First-principles data

GaSb:Be (F-43m, N_Be = 2.7×10²⁰ cm⁻³, 1.56% of Ga sites), periodically repeated neutral dopants, r2SCAN+rVV10 lattice constants of the pristine host, site symmetry -43m / r2SCAN (remark: not checked against measurements) / mean nearest-neighbor distance of Be 2.472 Å / displacement of Be from the lattice site 0.00 Å / mean nearest-neighbor distance of the replaced atom in the undoped host 2.643 Å